First-principles data

Q: What does r2SCAN meta-GGA give for AgInAsCl (P3m1)?
A: The formation energy is -0.5 eV/atom.

Task: estimate the SevenNet-l3i5+D3(BJ) (machine-learned potential) result for P substituting for S in Janus SnSSe (P3m1) (1 in 9).
Answer: energy of substitution 1.5 eV

Task: estimate the r2SCAN+SOC result for the (100) face of AuNa₂ (No. 140) (11.1 Å film).
Answer: vacuum work function 2.5 eV

Task: estimate the PBEsol+D3(BJ) result for Zn substituting for Ga in a sheet of GaSe (1 in 18) (remark: doubtful).
Answer: vacuum work function 5.4 eV

Task: estimate the DFT (PBE) result for a neutral Si antisite on the Au site in AuSi₃Sr (No. 107) (25-atom cell).
Answer: average DOS within approximately ±0.4 eV of the Fermi level 0.260 states/eV per atom

Task: estimate the PW91 result for the (100) surface of WCoSi (Pnma) (12.0 Å film).
Answer: vacuum work function 4.9 eV

Q: What does r2SCAN+SOC give for S substituting for C in TiTaCN (R3m) (1 in 7)?
A: The average DOS within approximately ±0.4 eV of the Fermi level is 0.376 states/eV per atom.

Q: What does optB88-vdW give for a freestanding sheet of 3R-MoSe₂ (4 layers)?
A: The harmonic mean of the directional hole effective masses is 0.963 mₑ.

Task: estimate the PET-OMat-S (machine-learned potential) result for a substitutional As impurity at the Sb site in GeNbSb (No. 129) (1 in 8).
Answer: energy of substitution -0.2 eV

Q: What does DFT (PBE) give for a freestanding sheet of Pb₄Se₃Te?
A: The formation energy is -0.4 eV/atom.

Task: estimate the DFT-LDA result for Pb3Sn3S5Se (Cm) (remark: doubtful: it includes the strain energy of another functional's geometry).
Answer: formation energy -0.5 eV/atom

Q: What does r2SCAN meta-GGA give for the (11-20) face of As₃In₄N (No. 160) (8.1 Å film)?
A: The VBM depth below vacuum is 5.3 eV.

Q: What does DFT (PBEsol) give for the (0001) surface of β-Ge3N4 (P63/m) (6.2 Å film)?
A: The calculated band gap is 1.0 eV.

Task: estimate the DFT (PBE) result for a substitutional Hg impurity at the In site in AsIn₄Sb₃ (No. 215) (1 in 16).
Answer: energy of substitution 0.7 eV

Q: What does DFT (PBEsol) give for the (10-11) face of mitrofanovite Pt₃Te₄ (3.4 Å film) (remark: doubtful: it includes the strain energy of another functional's geometry)?
A: The surface energy per unit area is 0.7 J/m².

Q: What does rSCAN give for a substitutional F impurity at the O site in Cu₂OSe (No. 115) (25% F)?
A: The average DOS within approximately ±0.4 eV of the Fermi level is 0.393 states/eV per atom.

Task: estimate the DFT (PBE) result for the (001) face of PtSiZr (No. 62) (11.4 Å film).
Answer: surface energy per unit area 2.3 J/m²

Task: estimate the SevenNet-l3i5+D3(BJ) (machine-learned potential) result for AgAuK₂O₄ (No. 2).
Answer: Debye temperature ΘD from the average sound velocity 272.6 K

Q: What does DFT (PBE) give for AlCu₂InO₄ (No. 166) (remark: doubtful)?
A: The harmonic mean of the directional hole effective masses is 1.486 mₑ.

Task: estimate the HSE06 hybrid DFT result for the (100) face of InN₅Sc₂Y₂ (No. 12) (4.8 Å film).
Answer: vacuum work function 3.2 eV

Q: What does DFT (PBE) give for the (010) surface of GeCSi6 (Cm) (9.3 Å film)?
A: The vacuum work function is 4.9 eV.

Q: What does mBJ give for a neutral Ge antisite on the Sn site (site 2 of 2) in GeO₈Sn₃ (No. 10) (24-atom cell)?
A: The calculated widest band gap in the vicinity of the Fermi level is 2.534 eV and the calculated HOMO-LUMO gap is 2.534 eV.

Task: estimate the DFT (PBE) result for the (100) face of Ir₂Pd (No. 139) (5.5 Å film).
Answer: average DOS within approximately ±0.2 eV of the Fermi level 1.888 states/eV per atom

Q: What does SevenNet-l3i5 (machine-learned potential) give for a neutral vacant S site (site 4 of 4) in Hf₂S₂SeTe (No. 156) (36-atom cell, from the pure elements) (remark: doubtful: it includes the strain energy of another functional's geometry)?
A: The energy of formation is 3.3 eV.